{"formula": "4H-SiC", "sg": "P63mc", "case": "Al on Si's site next to Sc on Si's site, in its lowest form at each charge", "xc": "HSE06 hybrid DFT", "remark": "not checked against measurements", "relaxation volume (charge -1, Fermi level at the valence band top) [Å³]": 12.8, "relaxation volume (charge -1, Fermi level at the conduction band bottom) [Å³]": 12.4, "slope of the formation energy with tensile biaxial strain in the (001) plane (charge -1, Fermi level at the valence band top) [meV/%]": -372, "slope of the formation energy with tensile strain under uniaxial stress along [100] (charge -1, Fermi level at the valence band top, minimum over orientations) [meV/%]": -152, "slope of the formation energy with tensile strain under uniaxial stress along [100] (charge -1, Fermi level at the valence band top, maximum over orientations) [meV/%]": -145}
{"formula": "hafnium oxide", "sg": "#29", "case": "tantalum substitutional on hafnium neighboring a strontium substitutional on hafnium, minimum-energy configuration at every charge state", "xc": "r2SCAN meta-GGA", "remark": "not checked against measurements", "relaxation volume (charge -2, Fermi level at the valence band top) [Å³]": 13.7, "relaxation volume (charge -2, Fermi level at the conduction band bottom) [Å³]": 10.2}